Simulation summary

1. CoNiSi4 (No. 123), neutral nickel-on-silicon antisite defect (Ni_{Si}), 24-atom cell: DFT-PBE density of states within about 0.4 eV of the Fermi level 0.366 states/eV per atom
2. Pb3Se2Te (No. 11): DFT-PBE (remark: doubtful: it includes the strain energy of another functional's geometry) formation energy -0.5 eV/atom